HfZrO4 in Pc, Pt_Hf, polar orthorhombic phase, Hf and Zr in alternate (001) planes, charge +1, spin 1/2, about C1 symmetry, nucleus: Zr with 7 O at 2.01 to 2.38 Å, 2.38 Å from the atom with the most spin; r2SCAN on HSE06 geometries (remark: hardly checked against measurements for such a metal; the isotropic part lacks core polarization; in a test radical the isotropic part was over 25% off the all-electron value); axial hyperfine parameter b of ⁹¹Zr (defined by A∥ = a + 2b) 0.27 MHz
clean GaAs (110), reaction AsH3(g) → AsH2* + H* (dissociative adsorption; AsH2 goes to the In atom and H to the As atom) at two bonded surface atoms (bare In and bare As), slab model with a 1.35 nm² lateral cell; r2SCAN+rVV10 (remark: not checked against measurements); adsorption energy prior to reaction, negative for binding -0.63 eV; reaction energy relative to the separated reactants -0.69 eV
zinc-blende GaP in F-43m, O on P's site next to a vacancy of Ga, charge -1, spin 1/2, about C1 symmetry, nucleus: P with 4 Ga at 2.36 to 2.41 Å, 7.44 Å from the atom with the most spin; DD-PBE0 on HSE06 geometries (remark: the isotropic part lacks core polarization); ³¹P Fermi contact hyperfine constant 27.2 MHz; anisotropic part of the ³¹P hyperfine tensor, (A∥ − a_iso)/2 13.5 MHz
α-cristobalite SiO2(101) with 4.9 single silanols per nm², band of the C-C stretch of CH bonded to two C and Hf (the higher in wavenumber of 2 such; 2 modes per cell) at the reacting site before the step O-Hf(C5H5)(NMe2)(OH)* + H2O → O-Hf(C5H5)(OH)2* + HNMe2 (earlier: HfCp(NMe2)3 binds at O-H and loses NMe2 as HNMe2, then H2O replaces the grafted group's NMe2 with OH, releasing HNMe2), 1.6 nm² cell; r2SCAN+rVV10 (remark: not checked against measurements); per-cell infrared absorption intensity for light polarized normal to the surface 0.0 km/mol
gas-phase ligand-exchange intermediate (reactants Sn(CH3)Cl + Al(CH3)3, products Sn(CH3)2 + Al(CH3)2Cl), 2S+1 = 1, both reactant-side and product-side bonds present; ωB97M-V//ωB97X-D3(BJ) (remark: not checked against measurements); ΔH(298 K) relative to separated reactants -88.8 kJ mol⁻¹
gallium zinc oxide (amorphous, 1 Ga per 5 Zn), O atom (bonded to 4 Zn; 3.04 Å from the defect) at an O vacancy holding two H (charge 0; as two H on metals; the missing O was bonded to 2 Ga and 1 Zn; nearest metals Ga at 1.8 Å, Zn at 2.0 Å, Ga at 2.8 Å, Zn at 3.2 Å and Zn at 3.3 Å); r2SCAN meta-GGA (remark: such values missed their lab check; a learned potential made the glass; includes a lasting rearrangement of the glass); NQCC C_Q for ¹⁷O 1.64 MHz; asymmetry parameter η of the electric field gradient tensor 0.19
Au in Fm-3m, freestanding nanowire (growth direction [110], diameter 2.05 nm), 55 atoms per period; RPBE on rescaled r2SCAN geometries (remark: not checked against measurements); per-atom excess energy E_exc vs. bulk (0 K) 0.130 eV per atom; excess energy per unit nominal surface area at 0 K 0.59 J/m2
bare Co(0001), surface Co atom (bonded to 9 Co, and to 2 C and Co of the adsorbate; 0.3 Å above the adsorbate-free surface's top heavy atom) beside the adsorbed product of the step CCTBA → CO* + C11H10Co2O5* (CCTBA dissociates at its Co-C bond), coverage 1.19 per nm²; r2SCAN ΔSCF on r2SCAN+rVV10 geometries (remark: its lab check passed, but had no case like this; the product may have lower forms; about the mean of a spin-split line); XPS chemical shift of Co 2p3/2 from the substrate component -0.33 eV; initial-state Co 2p3/2 chemical shift referenced to the substrate signal -0.20 eV; screening component of the substrate-referenced cobalt 2p3/2 binding-energy shift -0.13 eV
bare a-Al2O3, surface Al atom (bonded to 5 O, and to F of the adsorbate; 0.9 Å below the adsorbate-free surface's top heavy atom) beside intact adsorbed WF6, surface concentration Γ = 0.90 nm⁻²; HSE06 ΔSCF on r2SCAN+rVV10 geometries (remark: its lab check passed, but had no case like this; one small patch, and a learned potential made the glass; partly dissociated, with a bond stretched by over 18%; its calibration, in a metal, may not carry over; at best metastable, as a reacted form is lower); BE(Al 2p3/2) relative to E_vac of the surface prior to adsorption (single-line experimental calibration) 80.32 eV
Ru(CO)5* → Ru(CO)4* + CO* on RuAl(100) with Al termination and a CH3CH(CH2)CH3 precoverage of 3.1 per nm², slab area 1.61 × 10⁻¹⁴ cm² per cell; rev-vdW-DF2; breaking Ru-C bond distance at the TS 2.74 Å; imaginary frequency of the transition state (magnitude, rigid slab) 65 1/cm; q_Bader(ads) at the TS -2.67 e; ΔZPE‡ (forward) -0.03 eV
monoclinic ZrO2 in P21/c, Pt on Zr's site, charge -1, spin 1/2, about C1 symmetry, nucleus: O with 1 Pt at 1.98 Å and 2 Zr at 2.02 to 2.15 Å, 1.98 Å from the atom with the most spin; HSE06 hybrid DFT (remark: this charge is never the stable one); l = 1 component of the spin population in the atom's PAW sphere 0.007 electrons
decomposition of surface-bound Ir(CH2CHCH2)(CO)3 to surface-bound Ir(CH2CHCH)(CO)3 and hydrogen adatom on Ir(111); harmonic transition-state theory on RPBE//rev-vdW-DF2 (remark: a bond is so stretched that an adsorbate may be little more than its pieces; a ligand is bound by another atom than usual; the barrier may be far too high, as the path may not begin at the reactant's lowest pose; it probably has a faster way to split); log10 kf(200 °C) in s⁻¹ 6.0; log10 kf(300 °C) in s⁻¹ 7.2; log10 kf(400 °C) in s⁻¹ 8.2
gallium zinc oxide (amorphous, 5 Ga per 1 Zn), Ga atom (bonded to 4 O; to 5 O without the defect; 3.94 Å from the defect) at an O vacancy with one H 2.1 Å away (charge -1; as H on metal; the missing O was bonded to 3 Ga; the metals nearest to the vacant site are Ga at 1.5 Å, Ga at 1.7 Å, Ga at 2.5 Å, Ga at 3.5 Å and Zn at 3.5 Å); r2SCAN meta-GGA (remark: not checked against measurements; a learned potential made the glass; metals trap two of the electrons; without the cell's charged background, about 0.2 eV higher per unit of positive charge; with the core hole its sign may differ); initial-state Ga 1s binding energy relative to the average for gallium in the defect-free film -0.12 eV; initial-state gallium 1s core-electron binding energy minus that of the same atom without the defect -0.21 eV
wurtzite GaN, P_N-V_N pair, net magnetization 1 μB (q = 0), 0 μB (q = -1); r2SCAN meta-GGA (remark: such barriers missed their lab check, and real ones can be far lower); classical thermal barrier for electron capture from the 1D configuration-coordinate model, starting charge state 0 0.12 eV; non-radiative electron-capture barrier by Marcus theory, starting from charge state 0 0.12 eV; classical h⁺ capture barrier (CCD curve crossing, q_initial = -1) 1.48 eV; Marcus-theory energy barrier to hole capture, initial charge -1 1.06 eV
β-Si3N4, Mg_Si-Ti_Si pair, charge -2, atom: Ti with 4 N at 1.77 to 1.92 Å, part of the defect; r2SCAN meta-GGA; Ti Bader charge q (ground state) 2.01 e
fluorine-doped cubic SrTiO3 (space group Pm-3m), 1.23% O-site substitution, 6.2×10²⁰ cm⁻³, neutral dopants arranged periodically, cell fixed to the undoped r2SCAN cell; r2SCAN meta-GGA (remark: not checked against measurements; forms that distort the whole host were lower); Δ(EF − E_CBM) on switching on spin-orbit coupling for the pristine host in the rigid-band approximation (RBA) at the same n-type carrier density 0.009 eV